ωB97M-V/SMD//B3LYP-D4 with no outer waters gives the aqueous species Si(C$_2$H$_4$NO$_2$)$_2$(OH)$_3$⁻ (trigonal bipyramidal, singlet, ligand bound by 2 amine N; ligand, in any protonation state: glycinate) a WBI of the Si–N bond to the ligand's amino group of 0.43, a smallest Si–O(hydroxide) Wiberg bond index (WBI) of 0.71 and a max. WBI(Si–OH) of 0.76.
ωB97M-V/SMD//B3LYP-D4 with no outer waters gives aqueous [Si(C2H4NO2)(OH)4]⁻ (trigonal bipyramidal, singlet, ligand bound by 1 amine N; ligand, in any protonation state: glycinate) a WBI of the Si–N bond to the ligand's amino group of 0.36, a smallest Si–O(hydroxide) Wiberg bond index (WBI) of 0.62 and a max. WBI(Si–OH) of 0.73.